Simulation summary

When a (11-20) slab of Ga<sub>2</sub>Al<sub>2</sub>N<sub>3</sub>P in R3m (film thickness 4.9 Å) is calculated with HSE06 (remark: doubtful: it includes the strain energy of another functional's geometry), the surface energy is 1.2 J m-2.
We ran r2SCAN+D3(BJ) on a sheet of BiInSb<sub>2</sub>Te<sub>6</sub> in Pm (number of layers: 1) (remark: doubtful) and found that its electron affinity is 4.8 eV.
We ran TM on ordered LaAgSi<sub>0.5</sub>Sn<sub>0.5</sub> in P3m1 and found that its density of states within about 0.4 eV of the Fermi energy is 0.287 states/eV per atom.
When Cl on the Se site (site 2 of 2) in ordered BaS<sub>0.2</sub>Se<sub>0.8</sub> in Immm (on 1 of 20 sublattice sites) is calculated with r2SCAN, the calculated largest E<sub>g</sub> near the Fermi energy is 2.426 eV and the calculated energy of the lowest unoccupied state relative to the highest occupied state is 0.000 eV.
When Cd on the Sc site (site 2 of 4) in Sr<sub>3</sub>Sc<sub>4</sub>O<sub>9</sub> in R3 (on 1 of 8 sublattice sites) is calculated with r2SCAN+rVV10 (remark: doubtful: it includes the strain energy of another functional's geometry), the substitution energy E<sub>sub</sub> is 8.2 eV.
We ran r2SCAN+SOC on a (1 0 0) slab of RuRh<sub>2</sub>Pt in I-4m2 (film thickness 9.5 Å) and found that its surface energy is 2.7 J m-2.
When V<sub>8</sub>Al in C2/m is calculated with PET-MAD-S 1.6 (machine-learned potential), the cell volume per atom is 14 Å³/atom.
We ran r2SCAN+SOC on ordered IrRhZnAl<sub>0.25</sub>In<sub>0.75</sub> in P-43m (remark: doubtful) and found that its density of states within about 0.4 eV of the Fermi energy is 0.319 states/eV per atom.
When a (0 0 1) slab of CaPdIn<sub>2</sub> in Cmcm (film thickness 15.5 Å) is calculated with r2SCAN+SOC, the vacuum work function is 4.1 eV.
When CaPb3Ge2O8 in C2 is calculated with PBEsol (remark: doubtful: the cell and its end members may not have kept one structure), the mixing energy relative to Ca<sub>2</sub>GeO<sub>4</sub> and Pb<sub>2</sub>GeO<sub>4</sub> in the Fddd structure is 1.354 meV atom⁻¹.
We ran HSE06 on neutral interstitial C in SrMg<sub>2</sub>In<sub>9</sub> in P4/mmm (calculated in a cell of 24 atoms) and found that its density of states within about 0.4 eV of the Fermi energy is 0.361 states/eV per atom.
We ran HSEsol on a (0 0 1) slab of orthorhombic perovskite ZnGeO<sub>3</sub> (film thickness 7.5 Å) and found that its calculated energy gap is 3.1 eV.
When F on the O site in PuO<sub>2</sub> in Fm-3m (on 1 of 16 sublattice sites) is calculated with HSE06 (remark: doubtful: the cells may be in different spin or electronic states, so their differences needn't come from the stated change), the density of states within about 0.4 eV of the Fermi energy is 0.349 states/eV per atom.
We ran HSEsol on Nb<sub>7</sub>Mo in P4/mmm and found that its density of states within about 0.4 eV of the Fermi energy is 1.071 states/eV per atom.
We ran r2SCAN+rVV10 on ZrTeS4 in P2/m and found that its formation enthalpy is -0.9 eV atom⁻¹.
When Ta<sub>8</sub>Ir in I4/mmm is calculated with HSE12s, the density of states within about 0.2 eV of the Fermi energy is 0.772 states/eV per atom.